Within DFT (LDA), BeSnAs2 (space group R3m, #160) (remark: doubtful) is found to have a density of states N(E) averaged over approximately E_F ± 0.2 eV of 0.026 states/eV per atom.
CdMg3ZnTe5 (space group Pm, #6) was studied in DFT-PBEsol, where its average electron effective mass equals 0.13 m_0.
Within PBEsol+D3, Pb replacing Ga (site 1 of 2) in defect chalcopyrite zinc gallium telluride (1 of 10 replaced) (remark: doubtful: it includes the strain energy of another functional's geometry) is found to have a substitutional energy of 1.23 eV.
Within PBE0@PBE, the Ga2AlPAs2(11-20) surface (space group P3m1, #156) (6.0 Å thick) is found to have an EA of 4.34 eV.
SnSiC2 (space group P63mc, #186) was studied in DFT-PBEsol, where its lattice parameter along the a axis equals 3.320 Å and its c equals 10.93 Å.
Re substituting for Mo (next to 6 S) in Mo2S3Te (space group P3m1) (1 in 8) was studied in MACE-MPA-0+D3(BJ) (machine-learned potential), where its substitutional energy equals 1.28 eV.
Neutral In on the Al site in In2GaAlN4 (space group I-4, #82) (biaxial ε_∥ = +1.5% on (001), 32 atoms/cell) was studied in DFT-PBEsol, where its mean outward relaxation of the nearest neighbours around the defect equals 0.207 Å and its greatest distance moved by any host atom equals 0.211 Å.
InGa3P3Sb (space group P1, #1) was studied in DFT (LDA) (remark: doubtful: the gap is so narrow that the bands may be inverted), where its average electron effective mass equals 0.05 m_0.